crystal & space group & method & remark & E$_{f}$ [eV atom⁻¹] \\
\hline
BCa$_{2}$Pd$_{6}$ & Fm$\bar{3}$m & PET-MAD-S 1.6 (machine-learned potential) & - & -0.69 \\
Al$_{2}$Co & Fm$\bar{3}$m & SCAN & - & -0.26 \\
HfS$_{6}$Zr$_{2}$ & P$\bar{3}$m1 & DFT (LDA) & - & -1.50 \\
MgPb$_{2}$S$_{2}$Se & I4mm & DFT (LDA) & doubtful: it includes the strain energy of another functional's geometry & -0.79 \\
MoSe$_{8}$Ti$_{4}$ & C2/m & DFT (r2SCAN) & doubtful: it includes the strain energy of another functional's geometry & -1.17 \\
Bi$_{2}$GaZr$_{3}$ & Cmcm & DFT (PBEsol) & - & -0.36 \\
BaH$_{5}$RhSr & Imm2 & DFT (LDA) & doubtful: it includes the strain energy of another functional's geometry & -0.69 \\
Pb$_{2}$SSe$_{3}$Zn$_{2}$ & P3m1 & SOGGA11 & - & -0.43 \\